Calculations on Nb substituting for Hf (site 1 of 3) in Hf5RuZn4 in P4/mmm (1 in 20) with r2SCAN+rVV10 yield a calculated HOMO-LUMO gap of 0.000 eV.

Calculations on rhombohedral Zn₃Hg₃CdTe₇ in R3m, no. 160 with PBEsol yield a calculated HOMO-LUMO gap of 0.000 eV.

Calculations on a H atom occupying an O lattice site in cubic nickel(II) orthosilicate in Fd3̄m, no. 227 (H doping level: 12.5%) with HSE06 yield a calculated HOMO-LUMO gap of 2.147 eV, a net spin magnetisation per cell of 7 μB and a largest on-site spin moment of 1.755 μB.

Calculations on a neutral Se vacancy (site 4 of 6) in monoclinic Pt₃HfS₂Se₆ in Cm, no. 8 (cell size N_atoms = 24) with r2SCAN+D3(BJ)-ATM yield a calculated HOMO-LUMO gap of 0.000 eV.

With HSE06, we obtain for neutral antisite Tl on the Os sublattice in rhombohedral TlOsO₃ in R3̄, no. 148 (cell size N_atoms = 40) (remark: doubtful: the cells may be in different spin or electronic states, so their differences needn't come from the stated change) a calculated HOMO-LUMO gap of 0.247 eV.

Calculations on a B atom occupying a C lattice site (site 2 of 2) in cubic Si₈C₇Ge in F4̄3m, no. 216 (site fraction 1/28) with HSE06 yield a calculated HOMO-LUMO gap of 0.000 eV.

With DD-RSH-CAM, we obtain for the neutral F interstitial in orthorhombic ordered Sr₀.₅Ca₀.₅Ga₂O₄ in Imm2, no. 44 (cell size N_atoms = 28) a calculated HOMO-LUMO gap of 5.356 eV, a net spin magnetisation per cell of 1 μB and a largest on-site spin moment of 0.883 μB.

With HSE06, we obtain for NaCl-type tin(II) selenide (remark: doubtful: the k-points may have missed a band edge, or a crossing of bands) a calculated HOMO-LUMO gap of 0.032 eV.

Calculations on a Se atom occupying an O lattice site (site 7 of 7) in triclinic CoEu₂S₂Te₂O₁₄ in P1̄, no. 2 (site fraction 1/28) with HISS yield a calculated HOMO-LUMO gap of 0.105 eV, a net spin magnetisation per cell of 26 μB and a largest on-site spin moment of 6.641 μB.

Calculations on triclinic VSc₂MgO₆ in P1, no. 1 with optPBE-vdW yield a calculated HOMO-LUMO gap of 0.222 eV.

With PBEsol, we obtain for a C atom occupying a N lattice site (site 2 of 2) in tetragonal Ga₄N₃P in I4̄2m, no. 121 (C doping level: 16.7%) a calculated HOMO-LUMO gap of 0.000 eV.

Calculations on a Hg atom occupying an In lattice site (site 1 of 2) in tetragonal InCsBr₃ in I4/mmm, no. 139 (site fraction 1/6) with PBEsol yield a calculated HOMO-LUMO gap of 0.000 eV.

Calculations on a neutral Sb vacancy (site 3 of 3) in orthorhombic ordered In₀.₂₅Al₀.₇₅P₀.₂₅Sb₀.₇₅ in Pmm2, no. 25 (cell size N_atoms = 32) with PBEsol yield a calculated HOMO-LUMO gap of 0.000 eV.

Calculations on cubic Al₄InCuO₈ in F4̄3m, no. 216 with SOGGA11-X yield a calculated HOMO-LUMO gap of 3.985 eV.

Calculations on a Ga atom occupying a W lattice site in monoclinic zinc tungstate in P2/c, no. 13 (site fraction 1/4) with DD-RSH-CAM yield a calculated HOMO-LUMO gap of 0.000 eV, a net spin magnetisation per cell of 3 μB and a largest on-site spin moment of 0.796 μB.

Calculations on P substituting for S (site 2 of 3) in Zn5S3Se2 in R3m (11.1% P) with LDA yield a calculated HOMO-LUMO gap of 0.000 eV.